First-principles data

Q: What does r²SCAN give for migration of the Be interstitial in cubic NiSi2 (#225) (remark: not checked against measurements)?
A: The migration barrier (in all three dimensions) is 0.80 eV and the solution energy at the highest saddle (against bulk Be) is 3.68 eV.

Q: What does r²SCAN give for a complex of a substitutional Mg impurity at the Ga site and a substitutional O impurity at the P site in zinc-blende GaP (charge 0, C3v symmetry, local vibrational mode: the 2nd highest of 2, 2-fold degenerate, in a phonon gap) (remark: its lab check passed, but had no case like this; the cell may be too small)?
A: The isotope shift of the harmonic wavenumber (¹⁸O in place of ¹⁶O at the defect's O) is -9.3 cm-1 and the isotope shift of the harmonic wavenumber (²⁶Mg in place of ²⁴Mg at the defect's Mg) is -0.2 cm-1.

Task: estimate the optB86b-vdW result for 6-layer MoS2 stacked AbA BcB CaC BcB CaC AbA from bottom to top (stacking written from the bottom layer up, anion sites capitalized) (remark: not checked against measurements).
Answer: valence band maximum relative to the vacuum above -5.568 eV and conduction band minimum relative to the vacuum above -4.621 eV

Task: estimate the PBE0-D3(BJ) on r2SCAN+rVV10 geometries result for the reaction Si-O + HCl → Si-Cl + H-O of one molecule with one Si-O bond in amorphous phase of Si4O5N2 (mean value for 3 representative bonds) (remark: barely checked against measurements; a learned potential made the glass; probably about 0.2 eV too low, to judge by coupled cluster on molecules; many such bonds gave no path; at some sites the attacked bond doesn't fully break; at some sites a higher saddle may lie on the way).
Answer: transition-state energy (relative to the free gas and the empty glass) 1.65 eV and activation barrier (from the molecule's lowest state beside the bond) 1.24 eV

Q: What does PBEsol on HSE06 geometries give for a substitutional Co impurity at the Sn site in rutile SnO2 (charge -1, spin 2, about D2h symmetry, nucleus: Co with 6 O at 2.01 to 2.04 Å, part of the defect and with the most spin) (remark: not checked against measurements)?
A: The quadrupole coupling eQVzz/h of ⁵⁹Co is 184 MHz.

Q: What does r2SCAN with HSE06 band edges give for O on P's site in InAl3P4 (P-43m) (an ordered alloy, with the pure elements as reservoirs) (remark: not checked against measurements)?
A: The formation energy with Fermi level in mid gap is -1.52 eV and the most stable charge with Fermi level in mid gap is 1 e.

Task: estimate the LAK ΔSCF on r2SCAN geometries result for an O atom (of a hydroxyl; neighbours In at 2.10 Å (which has 6 O), In at 2.14 Å (5 O); H at 0.995 Å; 1.0 Å from the defect) at interstitial H (charge +1; as a hydroxyl; nearest metals Zn at 2.6 Å, In at 2.6 Å, Ga at 2.6 Å, In at 2.7 Å and Zn at 2.8 Å) in amorphous InGaZnO4 (remark: a learned potential made the glass; includes a lasting rearrangement of the glass; without the cell's charged background, about 0.2 eV higher per unit of positive charge).
Answer: core-level O 1s binding-energy shift (relative to its element's mean in the defect-free film) 0.58 eV

Q: What does r2SCAN ΔSCF give for a complex of a substitutional Si impurity at the La site and a native O interstitial in hexagonal La2O3 (#164) (charge -1, on the O site with 4 La at 2.37 to 2.45 Å, atom: O with 1 Si at 1.63 Å and 3 La at 2.49 to 2.62 Å, part of the defect) (remark: such values missed their lab check)?
A: The core-level O 1s binding-energy shift (relative to the mean over O's sites in the perfect crystal) is 0.35 eV, the initial-state part of the O 1s shift (relative to the mean over O's sites in the perfect crystal) is -0.43 eV and the final-state (screening) part of the O 1s shift (relative to the mean over O's sites in the perfect crystal) is 0.78 eV.

Q: What does RPBE + transition-state theory with r2SCAN vibrations give for the Mo adatom on Si-terminated C11b MoSi2(112) (top atoms shifted to the lowest form found in the cut's own cell) (remark: the same calculation in r2SCAN missed its lab check on pure metals' adatoms; a lower path may exist; may depend on the cell's size; uses lower magnetic states in which it wasn't relaxed; this form of the face wouldn't be stable in equilibrium; may not be converged with the cell's size)?
A: The log10 of the surface mass-transport diffusivity δD in cm³/s at 100 °C (across [11-1], stoichiometric crystal) is -55.2, the log10 of the surface mass-transport diffusivity δD in cm³/s at 300 °C (across [11-1], stoichiometric crystal) is -38.8 and the log10 of the surface mass-transport diffusivity δD in cm³/s at 400 °C (across [11-1], stoichiometric crystal) is -34.2.

Task: estimate the r2SCAN+rVV10 result for a C atom (bonded to 3 H and C; one of 2 alike) of intact adsorbed ZnEt2 on bare a-Al2O3 surface (surface coverage 0.90 nm⁻²) (remark: one small patch, and a learned potential made the glass; at best metastable, as a reacted form is lower; a bond of the surface opens).
Answer: shortest bond length C-H 1.09 Å, longest bond length C-H 1.10 Å, bond length C-C 1.53 Å and height above the adsorbate-free surface's top heavy atom 0.8 Å

Task: estimate the harmonic transition-state theory on RPBE//rev-vdW-DF2 result for the loss of one H atom from adsorbed HCHO to the Mo(110) surface, leaving HCO* and H*, at a CO precoverage of 12.5 per nm² (periodic surface cell of 1.12 square nanometres) (remark: the barrier may be too high, as the path starts above the reactants' lowest state).
Answer: log10 of the backward rate constant in s⁻¹ (300 °C, per site at unit coverages) 7.0

Task: estimate the r²SCAN result for a Ga atom (bonded to 4 O at 1.83 to 1.87 Å) (the higher in coupling of 2 such) in amorphous oxide of Ga and Zn in the atomic ratio 1:1 (defect-free, melt-quenched sample 7) (remark: such values missed their lab check; a learned potential made the glass).
Answer: quadrupole coupling C_Q of ⁷¹Ga 18.2 MHz and field-gradient asymmetry η 0.51

Q: What does r2SCAN+rVV10 give for a C atom (in C6H15O3Si; bonded to 2 H, O and C; one of 3 alike) of reacted Si(OEt)4 (split into C6H15FO3Si (with F from the slab, with no bond to the surface) and C2H5O (on Si)) on F-terminated Si(100)-(2×1) (one F per dimer atom) (surface coverage 0.85 nm⁻²) (remark: other products may be lower)?
A: The bond length C-H is 1.09 Å, the bond length C-O is 1.43 Å, the bond length C-C is 1.51 Å and the height above the adsorbate-free surface's top heavy atom is 2.8 Å.

Task: estimate the r2SCAN+rVV10 result for a vacuum-separated HfO2 (010) slab containing 2 cation planes and constructed from the non-centrosymmetric orthorhombic structure (space group Pca2_1) (polar axis [001], no adsorbates) (remark: not checked against measurements; it may have no barrier to the lower form; only metastable).
Answer: surface energy (mean of both faces) 2.19 J/m², energy relative to the bulk monoclinic (P21/c) phase 1845.1 meV per cation, energy above the lowest structure found for this film 400 meV per cation and magnitude of the difference between its faces' vacuum levels 0.01 eV

Task: estimate the optB88-vdW//rev-vdW-DF2 result for the reaction Rh(cod)(Cp)* → Rh(Cp)* + cod* on Rh(111) precovered with 7.6 O per nm² (1.57 nm² cell, cod: 1,5-cyclooctadiene) (remark: the same calculation in rev-vdW-DF2 missed its lab check on clean surfaces' barriers; the layer rearranges into a higher form than its reference, and a lower one may exist; the layer has a lower arrangement that the search missed; the saddle has no imaginary mode on a rigid slab; the search may have missed a lower arrangement of the layer; DFT didn't follow the whole path).
Answer: activation barrier from the adsorbed reactant 1.83 eV

Q: What does r2SCAN ΔSCF on r2SCAN+rVV10 geometries give for an O atom (in HO2; bonded to H and O) of reacted O2 (turned into HO2 (with H from the slab, on Si)) on α-cristobalite SiO2(101) with 4.9 Si-H sites per nm² (surface coverage 0.61 nm⁻²) (remark: its lab check passed, but had no case like this; other products may be lower)?
A: The initial-state part of the O 1s shift (relative to the substrate's own line) is 1.78 eV.